Computed values

Compound & System & Method & ⟨d(Si–O)⟩ over 2 O neighbors of the defect Si [angstrom] \\
\hline
theta-Al2O3 & defect pair of a Si dopant on an Al site and a vacant O site, charge -1, at a 3-fold site of O, C1 symmetry & RPBE at r2SCAN's lattice & 1.747 \\